PBEsol on HSE06 geometries gives the vacancy-H pair (V<sub>Ga</sub>–H<sub>i</sub>) in wurtzite GaN (P6<sub>3</sub>mc) (charge -1, spin 1/2, about C1 symmetry, nucleus: Ga with 4 N at 1.93 to 1.95 Å, 1.93 Å from the atom with the most spin) a ⁶⁹Ga quadrupole coupling constant of 10.6 MHz and a spin-up minus spin-down electron count in the atom's Voronoi cell of -0.001 electrons.